formula	symmetry	case	functional	remark	result
orthorhombic ordered Mg0.5Zn0.5S	Pnma	(001) slab, film thickness 20.6 Å	hybrid DFT (HSE06)	-	theoretical lowest direct bandgap 3.274 eV
trigonal Al2BPAs2	P3m1	(11-20) slab, film thickness 7.5 Å	vdW-DF	-	theoretical lowest direct bandgap 0.916 eV
trigonal PoBiBr	P3m1	nanosheet, number of layers: 1	r²SCAN+D3(BJ)	-	mean nearest-neighbour (NN) spacing 3.090 Å; thickness excluding van der Waals radii 3.615 Å; unit-cell edge length a 4.350 Å
monoclinic Cd2HgZn2S5	Cm	neutral Hg-on-Zn antisite defect (HgZn) (site 2 of 2), 30-site supercell, all Δμ = 0 relative to the elemental phases	PBEsol+D3	doubtful: it includes the strain energy of another functional's geometry	formation enthalpy 0.84 eV
TiAl7	C2/m	Ta substituting for Ti, 1 in 9	HISS	doubtful	electronic DOS in a window of about ±0.4 eV centered on the Fermi energy 0.376 states/eV per atom
Zr4PtSi	P4/mcc	(101) surface, 4.2 Å film	hybrid DFT (HSE06)	doubtful: it includes the strain energy of another functional's geometry	surface energy per unit area 1.90 J m-2
cubic MgPtPdAl	F-43m	(110) slab, film thickness 17.4 Å	HISS	doubtful: it includes the strain energy of another functional's geometry	surface energy per unit area 1.23 J m-2
InGaS2	C2/c	(001) surface, 11.9 Å film	DFT (LDA)	-	theoretical lowest direct bandgap 1.171 eV